Simulation summary

Compound & Space group & Functional & Result \\
\hline
FeRhSb4 & P-1 & r²SCAN & nearest neighbours (Fe–Sb) 2.56 Å; nearest neighbours (Rh–Sb) 2.61 Å \\
SrMgIn4 & Immm & r²SCAN & nearest neighbours (In–In) 2.94 Å; nearest neighbours (Mg–In) 3.15 Å; nearest neighbours (Sr–In) 3.43 Å \\
intermetallic Ti$_6$Nb$_5$Pd & Immm & r²SCAN & nearest neighbours (Ti–Pd) 2.75 Å; nearest neighbours (Ti–Nb) 2.76 Å \\
Pd8Ge2Bi & C2/m & r²SCAN & nearest neighbours (Pd–Ge) 2.46 Å; nearest neighbours (Pd–Bi) 2.78 Å \\
Cu3RhF9 & Cc & r²SCAN+U & nearest neighbours (Cu–F) 1.82 Å; nearest neighbours (Rh–F) 1.95 Å \\
TlBa2CuHgO5 & I4mm & r²SCAN & nearest neighbours (Hg–O) 1.97 Å; nearest neighbours (Cu–O) 1.98 Å; nearest neighbours (Tl–O) 2.25 Å; nearest neighbours (Ba–O) 2.70 Å \\
Y$_5$As$_4$S & I4/m & r²SCAN & nearest neighbours (Y–As) 2.87 Å; nearest neighbours (Y–S) 2.88 Å \\
CaPd5Au7 & Imm2 & r²SCAN & nearest neighbours (Pd–Pd) 2.68 Å; nearest neighbours (Pd–Au) 2.69 Å; nearest neighbours (Ca–Au) 3.06 Å \\
intermetallic ScAgGa$_2$ & Cmcm & r²SCAN & nearest neighbours (Ga–Ga) 2.49 Å; nearest neighbours (Ag–Ga) 2.65 Å; nearest neighbours (Sc–Ga) 2.91 Å \\
CaLa2Ru6P6 & Immm & r²SCAN & nearest neighbours (Ru–P) 2.30 Å; nearest neighbours (La–P) 3.20 Å; nearest neighbours (Ca–P) 3.25 Å \\
barium gold tin selenide BaAu$_2$SnSe$_4$ & Ama2 & r²SCAN+rVV10 & nearest neighbours (Au–Se) 2.47 Å; nearest neighbours (Sn–Se) 2.49 Å; nearest neighbours (Ba–Se) 3.36 Å \\
TlOs(SO$_4$)$_2$ & C2/m & r²SCAN & nearest neighbours (S–O) 1.45 Å; nearest neighbours (Os–O) 2.04 Å; nearest neighbours (Tl–O) 2.98 Å \\